Simulation summary

InNi3N (Pm-3m) by PET-OMAD-S (machine-learned potential) -> average volume per atom 11.2 Å^3/atom
B3N2As (I-4m2), +1.6% isotropic strain within the (001) plane by GFN1-xTB (tight binding) -> average volume per atom 8.4 Å^3/atom